DFT results

Q: What does optB86b-vdW on r2SCAN geometries give for vacancy-assisted Ga migration in TaN (P-62m, hexagonal) (on the Ta sublattice, in a pair with one Ta vacancy) (remark: not checked against measurements; activation energies built on it missed their lab check)?
A: The migration energy in the (001) plane is 4.37 eV, the upper-bound activation energy for migration in three dimensions is 5.23 eV and the energy of the highest solute–vacancy exchange transition state above the lowest-energy solute–vacancy pair is 3.93 eV.